Calculated properties

- 2H-MoTe2 (P63/mmc) with a substitutional Sb_Te density of 5.4×10²⁰ cm⁻³ (2.08% of the Te sublattice), bulk layered crystal, periodic array of neutral dopants, at the undoped r2SCAN+rVV10 lattice, no spin-orbit coupling: LAK on r2SCAN+rVV10 geometries (remark: not checked against measurements; the mass is rough, as the band is strongly mixed) Fermi velocity relative to that of the undoped band, corrected for supercell zone folding 1.07
- GaAlAs2 (space group P-4m2) with 12.5% of the Ga atoms replaced by Zn (1.4×10²¹ cm⁻³), ordered alloy, periodic array of neutral dopants, at the undoped r2SCAN lattice, no spin-orbit coupling: r²SCAN (remark: not checked against measurements) Fermi velocity relative to that of the undoped band, corrected for supercell zone folding 0.99, spectral weight retained by the unfolded band at E_F 85 %, Zn-derived fraction of the band at the Fermi level E_F 5.0 %, projected weight of the undoped band on the atom to be replaced, at the Fermi surface 1.9 %
- MgZnO2 (Pmc21) with W on 6.25% of the Mg sites (1.3×10²¹ cm⁻³), ordered alloy, periodic array of neutral dopants, at the undoped r2SCAN lattice, site symmetry m, no spin-orbit coupling: TASK on r2SCAN geometries (remark: not checked against measurements; another form is close in energy, and other methods may prefer it) doped-to-undoped conduction band velocity ratio at the filling level for one electron per dopant, corrected for supercell band folding 0.82, unfolded conduction-band spectral weight at the Fermi level expected for one electron per dopant 64 %, W contribution to the conduction band at the energy reached by filling it with one electron per dopant 15 %, conduction-band character from the original atom on the dopant site before substitution, at the one-electron-per-dopant Fermi level 0.5 %
- Sb-site-doped InSb (F-43m) with 9.0×10²⁰ S atoms per cm³ (6.25% of that sublattice), periodic array of neutral dopants, at the undoped r2SCAN+rVV10 lattice, no spin-orbit coupling: r²SCAN (remark: not checked against measurements; the mass is rough, as the band is strongly mixed) Fermi velocity relative to that of the undoped band, corrected for supercell zone folding 0.91